HSE06, as a correction to r2SCAN+rVV10 run on Li6Cd2ZnSi3Se12 in I-4, (116) surface plane (remark: about 0.4 eV less on a face of like energy) finished: ionisation energy by HSE06 = 7.12 eV, electron affinity by HSE06 = 3.52 eV
HSE06, as a correction to r2SCAN+rVV10 run on lithium tellurate in P21/c, (100) surface plane finished: ionisation energy by HSE06 = 6.36 eV, electron affinity by HSE06 at the most stable face = 2.45 eV